monoclinic TaNb2In [P2/m], superlattice period 1 + 1 by r²SCAN => formation enthalpy 0.2 eV per atom
trigonal PdNiIn2Bi [P3m1] by PBEsol => volume 20 A^3/atom
tetragonal InBi [P4/nmm] by r²SCAN (remark: doubtful: it relaxed to a cell whose proportions differ from the given one's by over 8%) => N(E) within ~0.4 eV of EF 0.287 states/eV per atom
trigonal HfVS4 [P-3m1] by rVV10 => mass per unit volume 4.853 g/cm^3, mean nearest-neighbour distance 2.485 Å, cell length a 3.510 Å, lattice constant c 11.47 Å, mean bond length at the S site for 3-fold coordination 2.485 Å
orthorhombic TaAl2 [Pnma] by PET-OMat-S (machine-learned potential) => volume 16 A^3/atom
monoclinic SbTeSe [C2/m] by PBEsol => mass per unit volume 5.782 g/cm^3, mean nearest-neighbour distance 2.670 Å, cell length a 16.21 Å, lattice constant b 4.184 Å, lattice constant c 5.914 Å, conventional unit cell angle β 109.9 °
2H-WTe2 [P63/mmc] by r²SCAN+rVV10 => formation enthalpy -0.1 eV per atom; vs experiment: WTe2 (Pmn21): formation enthalpy = -38 kJ/mol (single crystal, 298.15 K, fluorine combustion calorimetry)
tetragonal Ti4CrMoCo2 [P4/mmm], superlattice period 1 + 1 by MACE-MPA-0 (machine-learned potential) => compression modulus 163 GPa
tetragonal Y2Co3RuSi4 [P-4m2] by AM05 => net spin moment 0.0 μB per atom
rhombohedral Ti2Al3Pt3 [R-3m], superlattice period 1 + 1 by HSEsol => volume 15 A^3/atom
rhombohedral NbS2H [R3m] by HSE06+D3(BJ) => C44 23.58 GPa, Poisson's ratio νH in the Hill approximation 0.220
orthorhombic ZrCr2Se [Cmcm] by BEEF-vdW (remark: not the ground state; doubtful: it includes the strain energy of another functional's geometry) => formation enthalpy -0.1 eV per atom
Nb3Te [Pm-3n] by r²SCAN+SOC => volume 18 A^3/atom
rhombohedral CoPdMnNi [R3m], superlattice period 1 + 1 by SevenNet-l3i5 (machine-learned potential) => formation enthalpy 0.1 eV per atom
ordered GaTe0.5Se0.5, two-dimensional structure, 2L, θ = 180°, Se-over-hollow registry by HSEsol => computed minimum direct band gap 1.710 eV
YGaSi2 [P4/mmm] by HSE06 => volume 18 A^3/atom